According to MACE-MPA-0 (machine-learned potential), TaTi2Al6 [C222] has a volume per atom of 16.7 Å^3/atom.